trigonal Na2Nb2Se3S(11-20) surface in P3m1, film 3.5 angstroms in thickness by PBEsol -> γ_surf 0.82 J/m2
orthorhombic intermetallic Zr6Ru5Pd(001) surface in Immm, film 13.8 angstroms in thickness by PET-MAD-S 1.6 (machine-learned potential) -> γ_surf 2.22 J/m2
tetragonal sodium indium bromide Na4InBr5(100) surface in I4/m, film 4.8 angstroms in thickness by PET-MAD-S 1.6+D3(BJ) (machine-learned potential) -> γ_surf 0.30 J/m2
LaCoC in P21/c, (010) surface, 12.5 Å film by r2SCAN -> γ_surf 1.37 J/m2
CuInSn in R-3m, (11-20) surface, 8.9 Å film by r2SCAN -> γ_surf 0.62 J/m2
orthorhombic rubidium tin chloride RbSnCl3(010) surface in Amm2, film 11.4 angstroms in thickness by HSE06 (remark: doubtful: it includes the strain energy of another functional's geometry) -> γ_surf -0.03 J/m2
orthorhombic Ti2VSi2Ge(010) surface in Cmmm, film 4.3 angstroms in thickness by PBEsol -> γ_surf 1.25 J/m2
trigonal intermetallic Mg3RhPt2(10-10) surface in P-3m1, film 7.6 angstroms in thickness by LDA (remark: doubtful: it includes the strain energy of another functional's geometry) -> γ_surf 2.02 J/m2